Simulation summary

Compound  Space group  System  Functional  Result
orthorhombic CuPtO₂  Pmna  temperature: 300  Boltzmann equation in r²SCAN+U  mean phonon Γ/ω at 300 K (r2SCAN+U BTE) 0.58 %; wave-like tunneling fraction of the lattice thermal conductivity at 300 K from the Boltzmann transport equation with r2SCAN+U 0.20 %
β-silver orthomolybdate  -  temperature: 300  Boltzmann equation in r²SCAN+U  mean phonon Γ/ω at 300 K (r2SCAN+U BTE) 15.61 %
MgMnAl2O6  R3  temperature: 300  Boltzmann equation in r²SCAN+U  mean phonon Γ/ω at 300 K (r2SCAN+U BTE) 0.78 %; wave-like tunneling fraction of the lattice thermal conductivity at 300 K from the Boltzmann transport equation with r2SCAN+U 1.54 %
delafossite YCuO₂  R3̄m  temperature: 300  Boltzmann equation in r²SCAN+U  mean phonon Γ/ω at 300 K (r2SCAN+U BTE) 1.63 %; wave-like tunneling fraction of the lattice thermal conductivity at 300 K from the Boltzmann transport equation with r2SCAN+U 0.47 %
Cu2ZnO3  I-4m2  temperature: 300  Boltzmann equation in r²SCAN+U  mean phonon Γ/ω at 300 K (r2SCAN+U BTE) 1.08 %; wave-like tunneling fraction of the lattice thermal conductivity at 300 K from the Boltzmann transport equation with r2SCAN+U 0.95 %
LiMoO2  R-3m  temperature: 300  Boltzmann equation in r²SCAN+U  mean phonon Γ/ω at 300 K (r2SCAN+U BTE) 3.65 %; wave-like tunneling fraction of the lattice thermal conductivity at 300 K from the Boltzmann transport equation with r2SCAN+U 4.45 %
MnPtRh2O6  R3  temperature: 300  Boltzmann equation in r²SCAN+U  mean phonon Γ/ω at 300 K (r2SCAN+U BTE) 0.76 %; wave-like tunneling fraction of the lattice thermal conductivity at 300 K from the Boltzmann transport equation with r2SCAN+U 0.58 %
rhombohedral NiMnF₆  R3̄  temperature: 300  Boltzmann equation in r²SCAN+U  mean phonon Γ/ω at 300 K (r2SCAN+U BTE) 1.84 %; wave-like tunneling fraction of the lattice thermal conductivity at 300 K from the Boltzmann transport equation with r2SCAN+U 2.91 %
orthorhombic ferric antimonate (FeSbO₄)  Cmmm  temperature: 300  Boltzmann equation in r²SCAN+U  mean phonon Γ/ω at 300 K (r2SCAN+U BTE) 0.98 %; wave-like tunneling fraction of the lattice thermal conductivity at 300 K from the Boltzmann transport equation with r2SCAN+U 0.79 %
NiGeSi2O7  P1  temperature: 300  Boltzmann equation in r²SCAN+U  mean phonon Γ/ω at 300 K (r2SCAN+U BTE) 1.30 %; wave-like tunneling fraction of the lattice thermal conductivity at 300 K from the Boltzmann transport equation with r2SCAN+U 3.00 %
tetragonal K₁₆Na₂Ni₉O₁₈  I4/mmm  temperature: 300  Boltzmann equation in r²SCAN+U  mean phonon Γ/ω at 300 K (r2SCAN+U BTE) 8.25 %
monoclinic CuO  C2/c  temperature: 300  Boltzmann equation in r²SCAN+U  mean phonon Γ/ω at 300 K (r2SCAN+U BTE) 0.77 %; wave-like tunneling fraction of the lattice thermal conductivity at 300 K from the Boltzmann transport equation with r2SCAN+U 0.37 %
orthorhombic dicopper sulfate (Cu₂SO₄)  Fddd  temperature: 300  Boltzmann equation in r²SCAN+U  mean phonon Γ/ω at 300 K (r2SCAN+U BTE) 18.13 %
tetragonal MgNiO₂  I4₁/amd  temperature: 300  Boltzmann equation in r²SCAN+U  mean phonon Γ/ω at 300 K (r2SCAN+U BTE) 1.02 %; wave-like tunneling fraction of the lattice thermal conductivity at 300 K from the Boltzmann transport equation with r2SCAN+U 1.26 %
rhombohedral ZnNiGe₂O₆  R3  temperature: 300  Boltzmann equation in r²SCAN+U  mean phonon Γ/ω at 300 K (r2SCAN+U BTE) 1.55 %; wave-like tunneling fraction of the lattice thermal conductivity at 300 K from the Boltzmann transport equation with r2SCAN+U 2.90 %
tetragonal ordered W₀.₅Mo₀.₅O₂  I4₁md  temperature: 300  Boltzmann equation in r²SCAN+U  mean phonon Γ/ω at 300 K (r2SCAN+U BTE) 0.82 %; wave-like tunneling fraction of the lattice thermal conductivity at 300 K from the Boltzmann transport equation with r2SCAN+U 1.59 %
cubic mercury ferrite (HgFe₂O₄)  Fd3̄m  temperature: 300, grain: 50  Boltzmann equation in r²SCAN+U  mean phonon Γ/ω at 300 K (r2SCAN+U BTE) 3.47 %; wave-like tunneling fraction of the lattice thermal conductivity at 300 K from the Boltzmann transport equation with r2SCAN+U 14.12 %
ZnFeGaO4  Imma  temperature: 300  Boltzmann equation in r²SCAN+U  mean phonon Γ/ω at 300 K (r2SCAN+U BTE) 1.73 %; wave-like tunneling fraction of the lattice thermal conductivity at 300 K from the Boltzmann transport equation with r2SCAN+U 2.28 %
V2SiO4  Fd-3m  temperature: 300  Boltzmann equation in r²SCAN+U  mean phonon Γ/ω at 300 K (r2SCAN+U BTE) 0.70 %; wave-like tunneling fraction of the lattice thermal conductivity at 300 K from the Boltzmann transport equation with r2SCAN+U 1.66 %
orthorhombic iron(III) oxyfluoride (FeOF)  Pmn2₁  temperature: 300, grain: 50  Boltzmann equation in r²SCAN+U  mean phonon Γ/ω at 300 K (r2SCAN+U BTE) 2.46 %; wave-like tunneling fraction of the lattice thermal conductivity at 300 K from the Boltzmann transport equation with r2SCAN+U 4.30 %
Ni2MnO4  Cmmm  temperature: 300  Boltzmann equation in r²SCAN+U  mean phonon Γ/ω at 300 K (r2SCAN+U BTE) 1.41 %; wave-like tunneling fraction of the lattice thermal conductivity at 300 K from the Boltzmann transport equation with r2SCAN+U 1.51 %
monoclinic Co₃Mn₅O₉  P2₁  temperature: 300  Boltzmann equation in r²SCAN+U  mean phonon Γ/ω at 300 K (r2SCAN+U BTE) 2.63 %; wave-like tunneling fraction of the lattice thermal conductivity at 300 K from the Boltzmann transport equation with r2SCAN+U 19.78 %
trigonal ordered Ba₀.₅Sr₀.₅Cu₆O₄  P3₁21  temperature: 300  Boltzmann equation in r²SCAN+U  mean phonon Γ/ω at 300 K (r2SCAN+U BTE) 3.39 %; wave-like tunneling fraction of the lattice thermal conductivity at 300 K from the Boltzmann transport equation with r2SCAN+U 55.19 %
trigonal CsMo₃O₈  P3̄m1  temperature: 300  Boltzmann equation in r²SCAN+U  mean phonon Γ/ω at 300 K (r2SCAN+U BTE) 17.17 %
rhombohedral VSiO₃  R3̄  temperature: 300  Boltzmann equation in r²SCAN+U  mean phonon Γ/ω at 300 K (r2SCAN+U BTE) 0.74 %; wave-like tunneling fraction of the lattice thermal conductivity at 300 K from the Boltzmann transport equation with r2SCAN+U 1.11 %
tetragonal Mg₁₅CoO₁₆  P4/mmm  -  Boltzmann equation in r²SCAN+U  mean phonon Γ/ω at 300 K (r2SCAN+U BTE) 0.80 %
2H delafossite copper(I) chromite  -  temperature: 300  Boltzmann equation in r²SCAN+U  mean phonon Γ/ω at 300 K (r2SCAN+U BTE) 0.73 %; wave-like tunneling fraction of the lattice thermal conductivity at 300 K from the Boltzmann transport equation with r2SCAN+U 0.34 %
NaAlCr4O8  F-43m  temperature: 300  Boltzmann equation in r²SCAN+U  mean phonon Γ/ω at 300 K (r2SCAN+U BTE) 0.62 %; wave-like tunneling fraction of the lattice thermal conductivity at 300 K from the Boltzmann transport equation with r2SCAN+U 1.20 %
tetragonal MgCoMnF₆  P4₂nm  temperature: 300  Boltzmann equation in r²SCAN+U  mean phonon Γ/ω at 300 K (r2SCAN+U BTE) 2.30 %; wave-like tunneling fraction of the lattice thermal conductivity at 300 K from the Boltzmann transport equation with r2SCAN+U 9.72 %
Lu2Cu6ScIn3O12  R-3  temperature: 300, grain: 50  Boltzmann equation in r²SCAN+U  mean phonon Γ/ω at 300 K (r2SCAN+U BTE) 1.36 %
tetragonal ZnMn₃Al₈O₁₆  P4̄m2  temperature: 300  Boltzmann equation in r²SCAN+U  mean phonon Γ/ω at 300 K (r2SCAN+U BTE) 1.04 %; wave-like tunneling fraction of the lattice thermal conductivity at 300 K from the Boltzmann transport equation with r2SCAN+U 4.02 %
rhombohedral dimolybdenum trioxide (Mo₂O₃)  R3̄c  temperature: 300  Boltzmann equation in r²SCAN+U  mean phonon Γ/ω at 300 K (r2SCAN+U BTE) 0.81 %; wave-like tunneling fraction of the lattice thermal conductivity at 300 K from the Boltzmann transport equation with r2SCAN+U 0.77 %